Simulation summary

Within r²SCAN, TlPbGaBr6 [P3] is found to have a CBM effective mass of 0.93 m0.

Sr2Pd2Mn2Si3Ge [C2] was studied in PET-OMat-S (machine-learned potential), where its compression modulus equals 85 GPa.

Fr$_2$CuAgO$_4$ [Amm2] (+1% strain applied along the [100] axis) was studied in DD-r2SCANH, where its calculated E$_g$ equals 3.96 eV.

Within HSE, ordered Mg$_{0.25}$Cd$_{0.75}$Te [Pmm2] is found to have an atomic volume of 34.9 Å^3/atom.

Within GGA-PBEsol, Ru$_2$RhNi [P2/m] is found to have a frequency of the lowest Γ-point optical mode (negative values denote imaginary frequencies) of 105.7 cm⁻¹, an electron-phonon coupling parameter of 0.550 and an electron mean free path at 300 K of 4.158 nm.

Within N12, Cu2SnS3 [Cc] (+1% uniaxial strain along [001]) (remark: doubtful: the gap is so narrow that the bands may be crossed or inverted) is found to have a calculated direct gap E$_g$,dir of 0.083 eV.

Pd$_{10}$ZnIn [C2/m] was studied in MACE-MPA-0 (machine-learned potential), where its frequency of the lowest Γ-point optical mode (negative values denote imaginary frequencies) equals 81.71 cm⁻¹.

RbAg$_3$Te$_2$ [P$\bar{3}$m1] (+1.6% equibiaxial strain in (0001), other strain components zero) was studied in r²SCAN (remark: without LO-TO splitting), where its highest optical phonon frequency at Γ equals 219 cm⁻¹.